Calculated properties

Hf3Fe2In in P4/mmm by PET-OMat-S (machine-learned potential) -> lowest optical phonon frequency at Γ (imaginary shown as negative) 47.73 cm-1